We ran r2SCAN on Ta6VFe5 (space group #65) and found that its mean Bader basin volume (Ta) is 15.3 Å³, its mean Bader basin volume (V) is 11.9 Å³ and its mean Bader basin volume (Fe) is 14.2 Å³.

We ran r2SCAN+rVV10 on C16H12FNO3 (space group #2) and found that its mean Bader basin volume (C) is 9.5 Å³, its mean Bader basin volume (H) is 5.6 Å³, its mean Bader basin volume (O) is 16.6 Å³, its mean Bader basin volume (N) is 14.4 Å³ and its mean Bader basin volume (F) is 16.6 Å³.

When Cu3Ag (space group #2) is calculated with r2SCAN, the mean Bader basin volume (Cu) is 12.0 Å³ and the mean Bader basin volume (Ag) is 15.7 Å³.

We ran r2SCAN on NiRh2Pt9 (space group #123) and found that its mean Bader basin volume (Ni) is 10.0 Å³, its mean Bader basin volume (Rh) is 13.3 Å³ and its mean Bader basin volume (Pt) is 15.6 Å³.

We ran r2SCAN on Na2UW2O10 (space group #2) and found that its mean Bader basin volume (Na) is 8.8 Å³, its mean Bader basin volume (U) is 14.2 Å³, its mean Bader basin volume (W) is 9.1 Å³ and its mean Bader basin volume (O) is 15.4 Å³.

When Ag3Sn (space group #187) is calculated with r2SCAN, the mean Bader basin volume (Ag) is 18.8 Å³ and the mean Bader basin volume (Sn) is 21.9 Å³.

When Rh5Cu2GaB2 (space group #127) is calculated with r2SCAN, the mean Bader basin volume (Rh) is 15.0 Å³, the mean Bader basin volume (Cu) is 11.3 Å³, the mean Bader basin volume (Ga) is 10.8 Å³ and the mean Bader basin volume (B) is 6.4 Å³.

When C14H11CsO4 (space group #15) is calculated with r2SCAN+rVV10, the mean Bader basin volume (Cs) is 35.5 Å³, the mean Bader basin volume (H) is 5.9 Å³, the mean Bader basin volume (C) is 10.5 Å³ and the mean Bader basin volume (O) is 17.3 Å³.

When Na3CrV2Te6 (space group C2/m) is calculated with r2SCAN+rVV10, the mean Bader basin volume (Na) is 9.9 Å³, the mean Bader basin volume (Cr) is 12.3 Å³, the mean Bader basin volume (V) is 12.5 Å³ and the mean Bader basin volume (Te) is 40.4 Å³.

When YBiO2S (space group #11) is calculated with r2SCAN, the mean Bader basin volume (Y) is 13.3 Å³, the mean Bader basin volume (Bi) is 20.7 Å³, the mean Bader basin volume (O) is 13.4 Å³ and the mean Bader basin volume (S) is 31.2 Å³.

When FeTe2 (space group Pa-3) is calculated with r2SCAN, the mean Bader basin volume (Fe) is 13.5 Å³ and the mean Bader basin volume (Te) is 30.3 Å³.

When C13H14AgClN2O4S2 (space group P-1) is calculated with r2SCAN+rVV10, the mean Bader basin volume (Cl) is 5.5 Å³.

When La6RuAg2 (space group #14) is calculated with r2SCAN, the mean Bader basin volume (La) is 30.7 Å³, the mean Bader basin volume (Ru) is 27.8 Å³ and the mean Bader basin volume (Ag) is 33.6 Å³.

We ran r2SCAN+rVV10 on C14H16CdI2N4O2 (space group C2/c) and found that its mean Bader basin volume (N) is 14.2 Å³, its mean Bader basin volume (H) is 6.0 Å³, its mean Bader basin volume (Cd) is 20.4 Å³, its mean Bader basin volume (C) is 9.4 Å³, its mean Bader basin volume (O) is 17.7 Å³ and its mean Bader basin volume (I) is 52.7 Å³.

When K2CmF6 (space group #71) is calculated with r2SCAN, the mean Bader basin volume (K) is 18.7 Å³, the mean Bader basin volume (Cm) is 14.9 Å³ and the mean Bader basin volume (F) is 15.4 Å³.

We ran r2SCAN+rVV10 on RaFe2Se4 (space group #87) and found that its mean Bader basin volume (Ra) is 32.0 Å³, its mean Bader basin volume (Fe) is 12.3 Å³ and its mean Bader basin volume (Se) is 31.1 Å³.